First-principles data

| Formula | Symmetry | System | Method | Remark | Result |
|---|---|---|---|---|---|
| TiSi2 | Cmcm | Pt migration by the vacancy mechanism, on Ti's site, paired with a vacancy of Ti, axes a < c < b | PBEsol on r2SCAN geometries | the same calculation in r2SCAN missed its lab check | activation energy for diffusion with a frozen-in vacancy concentration 3.63 eV |
| gaseous Ru(CO)4(PH3) | - | name: tetracarbonyl(phosphine)ruthenium | G0W0@ωB97X-D3(BJ)//ωB97X-D3(BJ) | not checked against measurements | binding energy of occupied level 13, counted from the highest, with levels of like energy grouped 16.6 eV; binding energy of occupied level 14, counted from the highest, with levels of like energy grouped 18.5 eV; binding energy of occupied level 15, counted from the highest, with levels of like energy grouped 19.0 eV; binding energy of occupied level 16, counted from the highest, with levels of like energy grouped 19.3 eV; binding energy of occupied level 17, counted from the highest, with levels of like energy grouped 21.8 eV; binding energy of occupied level 18, counted from the highest, with levels of like energy grouped 34.2 eV |
| SnO2 in non-crystalline form | - | reaction Sn-O + NH3 → Sn-NH2 + H-O of one molecule with one Sn-O bond, single representative site, r(Sn–O) = 2.12 Å, 6 O on the attacked Sn, 4 Sn on the leaving O, angles to the bond 95°/100°/117° | r2SCAN+rVV10 | barely checked against measurements; a learned potential made the glass; other bonds change too; probably about 0.2 eV too low, to judge by coupled cluster on molecules; the search is unsure in glasses with a metal; includes the molecule's move from another atom, where it may react more easily | barrier to reaction from the molecule's energetically most favourable state beside the bond 0.90 eV |
| ordered In0.25Al0.75As | P-43m, #215 | substitutional Rh on the In site, alloy with ordered site occupancies | DD-RSH-CAM | - | PL band width W(300 K) for electron capture by the 0 state 0.28 eV |
| atomic N on CH2CHCHCH2-precovered Mo(110) (1.8 CH2CHCHCH2/nm²) | - | in-plane cell area 1.12 nm² | rev-vdW-DF2 | this method missed its lab check on clean surfaces; the layer has a lower arrangement that the search missed | formation energy relative to NH3(g) and H2(g) -1.08 eV; weakening of adsorption relative to the clean surface (positive if weaker) -0.13 eV |
| the reaction O3* → O2* + O* on Ru(10-15) precovered with 0.6 cymene per nm² | - | 1.69 nm² cell, cymene: p-cymene | harmonic transition-state theory on optB88-vdW//rev-vdW-DF2 | the same calculation in rev-vdW-DF2 missed its lab check on clean surfaces' barriers; an adsorbed state may be short-lived; it may split as it lands; the search may have missed a lower arrangement of the layer; no saddle, as the path falls straight to the products; may be too fast, as any rise to the separated fragments isn't counted; a reactant or product has no intact minimum | log10 of the reverse rate constant in s⁻¹ at 300 °C, per site at unit coverages -18.5 |
| reaction Ni(tmeda)(C2H5)Cl* → Ni(tmeda)Cl* + C2H5* on Al-terminated NiAl(100) | - | tmeda: tetramethylethylenediamine | harmonic transition-state theory on rev-vdW-DF2 | this method missed its lab check on barriers; no saddle, as the path falls straight to the products | log10 of the reverse rate constant in s⁻¹ at 300 °C, per site at unit coverages -9.6 |
| zinc-blende GaAs | F-43m, #216 | substitutional Pd on the Ga site, charge 0, spin 3/2, about Td symmetry, nucleus: Ga with 4 As at 2.45 Å, 8.01 Å from the atom with the most spin, mean of 12 alike | PBEsol on HSE06 geometries | the ground state is unsure | integrated spin magnetization in the atom's Voronoi volume 0.008 electrons |
| gaseous Cu(dmae)2 | - | name: bis(2-dimethylaminoethoxo)copper | ωB97M-V//ωB97X-D3(BJ) | not checked against measurements; the double hybrid and the other functionals disagree | anion VDE (rearranged anion structure) 2.78 eV |
| alpha-Al2O3 | R-3c | Mg on Al's site next to Si on Al's site, charge +1, spin 1/2, about C1 symmetry, nucleus: Al with 6 O at 1.83 to 1.98 Å, 1.87 Å from the atom with the most spin | r2SCAN on HSE06 geometries | - | ²⁷Al C_Q -2.25 MHz; integrated spin magnetization in the atom's Voronoi volume -0.007 electrons |
| am-In2O3 | - | O atom (bonded to 3 In; 3.68 Å from the defect) at interstitial H (charge -1; as a hydroxyl; nearest metals In at 2.5 Å, In at 2.7 Å, In at 2.9 Å, In at 2.9 Å and In at 3.1 Å) | HSE06 on r2SCAN geometries | such values missed their lab check; a learned potential made the glass; the structure isn't a minimum in HSE06; it may ionize in a larger cell; metals trap two of the electrons, and in HSE06 such forms are almost never as stable as charge +1 | electric quadrupole coupling constant C_Q of the O-17 nucleus 5.78 MHz |
| O interstitial near the SiO2/4H-SiC(1-100) interface | - | 5.5 Å into 4H-SiC from interface 2, bonded to 1 C + 1 Si at charge 0 and to 4 Si at charge -2 | HISS | one site in one model; its depth differs with its charge; the same calculation in HSE06 missed its lab check | trap energy E_T − E_V for the 0/-2 transition, with E_V of 4H-SiC 2.97 eV |